Computed values

We ran DD-PBE0 on HSE06 geometries on the Sb-Zn pair (Sb_{Si}–Zn_{Si}) in elemental silicon (Si) (charge 0, spin 1/2, about Cs symmetry, nucleus: Si with 4 Si at 2.35 to 2.36 Å, 3.79 Å from the atom with the most spin, mean of 2 alike, the higher in isotropic coupling's size of 2 such) (remark: probably depends on the cell's size; the isotropic part lacks core polarization) and found that its isotropic hyperfine constant a(²⁹Si) is -5.31 MHz and its anisotropic part b of the silicon-29 hyperfine interaction (where A∥ = a + 2b) is -2.70 MHz. When As on Si's site in α-quartz SiO2 in P3221 (charge 0, spin 1/2, about C2 symmetry, nucleus: Si with 4 O at 1.61 to 1.62 Å, 4.73 Å from the atom with the most spin, mean of 2 alike) is calculated with DD-PBE0 on HSE06 geometries (remark: this charge is never the stable one; the isotropic part lacks core polarization), the isotropic hyperfine constant a(²⁹Si) is 0.43 MHz and the anisotropic part b of the silicon-29 hyperfine interaction (where A∥ = a + 2b) is -0.14 MHz. When a W atom occupying a Si lattice site in 4H-carborundum (4H polytype, charge +1, spin 1/2, on the quasi-cubic site of Si, about Cs symmetry, nucleus: Si with 4 C at 1.87 to 1.90 Å, 3.14 Å from the atom with the most spin, mean of 2 alike) is calculated with DD-PBE0 on HSE06 geometries (remark: the isotropic part lacks core polarization), the isotropic hyperfine constant a(²⁹Si) is -17.3 MHz and the anisotropic part b of the silicon-29 hyperfine interaction (where A∥ = a + 2b) is -1.36 MHz. When the Al-C pair (Al_{Si}–C_{N}) in β-trisilicon tetranitride in P6₃/m (charge +1, spin 1/2, on the N site with 3 Si at a mean 1.73 Å, about C1 symmetry, nucleus: Si with 4 N at 1.67 to 1.96 Å, 2.86 Å from the atom with the most spin) is calculated with r2SCAN on HSE06 geometries (remark: the isotropic part lacks core polarization), the isotropic hyperfine constant a(²⁹Si) is -31.8 MHz and the anisotropic part b of the silicon-29 hyperfine interaction (where A∥ = a + 2b) is -3.67 MHz.